DFT results

Formula	Space group	System	measured	Functional	Remark	Result
chalcopyrite MgGeP2	-	-	MgGeP2 (sphalerite, F-43m): band gap = 2.0 eV	TASK	-	calculated band gap 2.20 eV
ordered Mg0.25Cd0.75S	P-43m	-	-	HSE06 with spin-orbit coupling	-	density-of-states mass of the n side's electrons 0.22 mₑ; calculated excess of its least direct gap over that gap 0.00 eV
ordered Hf0.5Ti0.5O2	P2_12_12	-	Hf0.5Ti0.5O2 (Pbcn): density = 7.21 g/cm³; Hf0.5Ti0.5O2 (orthorhombic, Pbcn): optical gap = 3.42 eV (film, as deposited, indirect allowed transition, XPS Hf:Ti 0.48:0.52, optical absorption)	r²SCANh	-	calculated least direct gap 4.04 eV; calculated band gap with spin-orbit coupling 4.03 eV; density 7.20 g/cm³; energy above competing phases 47 meV/atom
Ta6W5Ru	Immm	-	-	r²SCAN+rVV10	-	net moment 0.00 μB/atom
TlBa2FeO5	C2/c	-	-	r²SCAN+U	-	shear modulus 35 GPa; Young's modulus 91 GPa
RbAg3Al2	P6/mmm	(21-30) surface	-	DFT (r2SCAN)	-	surface energy 0.63 J/m2
GaAl2N3	Cmc2_1	-	-	DD-r²SCANH with spin-orbit coupling	-	excess of the least direct gap over the band gap by DD-r2SCANH 0.00 eV
Fe2CoB2	Cmmm	(010) surface	-	DFT (r2SCAN)	-	surface energy 2.71 J/m2
Ho(SH)S	P2_1/m	-	-	DFT (r2SCAN)	4f levels left out	calculated band gap 2.39 eV
Ba3BP3O12	Ibca	(0 1 0) face	-	DFT (r2SCAN)	-	surface energy 0.37 J/m2
Mg3MnTe4	P-4m2	-	-	r²SCAN, with PBEsol+U's ε∞	-	static permittivity 8.1
C-type Dy2O3	-	-	band gap = 5.0 eV	hybrid DFT (HSE06)	4f levels left out	calculated least direct gap 5.55 eV
LaIrIn2	Pbcm	(0 2 1) face	-	DFT (r2SCAN)	-	work function 3.52 eV
Y3GeSe2	Immm	-	-	DFT (r2SCAN)	-	energy of formation -1.82 eV/atom
Ta7Mo5	Cmmm	(061) surface	-	DFT (r2SCAN)	-	surface energy 2.81 J/m2
MgIn5O8	F-43m	-	-	DFT (r2SCAN)	-	net moment 0.00 μB/atom
perovskite YGaO3	-	gap: HSE06, wavelength: 589, thickness: 500	-	DFT (r2SCAN)	-	calculated Kane energy of the transition across the least direct gap 2.84 eV
Hf4N3	I4/mmm	-	-	DFT (r2SCAN)	-	volume 13.2 Å³/atom
Sc2RhAl	Fm-3m	(1 1 1) face	-	DFT (r2SCAN)	-	work function 3.77 eV
Ge2Te3	C2/m	-	-	rev-vdW-DF2	-	energy of formation 0.05 eV/atom
LaTa7O19	P-6c2	-	-	hybrid DFT (HSE06)	-	energy of formation -3.06 eV/atom
Na8Sr	I4/mmm	-	-	phonons alone in r²SCAN, at 300 K	-	mean free path of electrons at 300 K in r2SCAN, with any correction for spin-orbit coupling 25.0 nm; phonon-limited resistivity at 300 K in r2SCAN, with any correction for spin-orbit coupling 7.45 μΩ cm
Pd2InAs	P21/c	-	-	DFT (r2SCAN)	-	energy of formation -0.48 eV/atom
Al2GeS	I-42d	-	-	r²SCANh	-	volume 21.8 Å³/atom
SiSeS	Ima2	-	-	r²SCAN+rVV10	-	net moment 0.00 μB/atom
ordered Mg0.5Hg0.5Te	I-42d	temperature: 600, bands: hse06, carriers: electrons, doping: 19	-	AMSET without the carriers' screening of phonons (r²SCAN's bands fitted to HSE06's, with spin-orbit coupling)	-	mobility of electrons at 600 K by AMSET 103 cm²/(V s); mobility of electrons at 600 K by AMSET along the second-best axis 103 cm²/(V s); share of polar phonons in the pure crystal's scattering of electrons at 600 K 97 %; rate at which polar phonons scatter electrons in the pure crystal at 600 K 112.2 per ps; mobility with 10¹⁹ electrons per cm³ at 600 K by AMSET 84 cm²/(V s); conductivity with 10¹⁹ electrons per cm³ at 600 K by AMSET 135 S/cm
Sr2Ag3Al	Cm	-	-	DFT (r2SCAN)	-	volume 25.4 Å³/atom
Y2Ir2Sn	C2/c	-	-	DFT (r2SCAN)	-	net moment 0.00 μB/atom
C-type AlP3O9	-	-	-	DFT (r2SCAN)	without LO-TO splitting	top optical phonon 1358 cm-1
BaInO3	Pm-3m	-	-	DFT (r2SCAN)	-	shear modulus 47 GPa; Young's modulus 124 GPa
Pd6Ag3Sb	C2/m	-	-	DFT (r2SCAN)	-	bulk modulus 149 GPa
MgCr2S4	Fd-3m	-	-	r²SCANh	-	largest atomic moment 2.85 μB; magnetisation 0.53 T; lead of parallel spins over the best other order 11 meV per magnetic atom